Computed values

| compound | functional | remark | harmonic Gibbs free energy of adsorption at 10 Pa and 200 °C [eV] | harmonic Gibbs free energy of adsorption at 10 Pa and 300 °C [eV] | harmonic Gibbs free energy of adsorption at 10 Pa and 400 °C [eV] |
|---|---|---|---|---|---|
| NO adsorbed on Ni(111) | optB88-vdW//rev-vdW-DF2 | the same calculation in rev-vdW-DF2 missed its lab check on binding energies | -1.35 | -1.10 | -0.85 |
| iodine adatom on the (111) surface of rhodium | optB88-vdW//rev-vdW-DF2 | the same calculation in rev-vdW-DF2 missed its lab check on binding energies | -2.30 | -2.09 | -1.88 |